With r2SCAN meta-GGA, we obtain for Ca₃PdGa₂ (Pnma) a mean Bader charge (Ca) of 1.34 e, a mean Bader charge (Pd) of -1.44 e and a mean Bader charge (Ga) of -1.28 e.
Calculations on Tl₂ReCl₆ (Fm-3m) with r2SCAN+rVV10 yield a largest spin moment within a sphere of 1.78 μB.
Calculations on Na2Pb3Cl8 (C2/m) with r2SCAN+rVV10 yield an electron density of states mass of 0.75 m_e, an effective density of conduction states at 300 K of 1.6e+19 per cm³, a distance to the next conduction band of 0.50 eV, a hole mass of 5.0 m_e, a hole density of states mass of 5.5 m_e and an effective density of valence states at 300 K of 3.2e+20 per cm³.
Calculations on BaAuSb₂ (Cmcm) with r2SCAN+rVV10 yield a states at the Fermi level per eV per atom of its element (Ba 5d) of 0.19, a states at the Fermi level per eV per atom of its element (Au 5d) of 0.12, a states at the Fermi level per eV per atom of its element (Sb 5s) of 0.042 and a states at the Fermi level per eV per atom of its element (Sb 5p) of 0.43.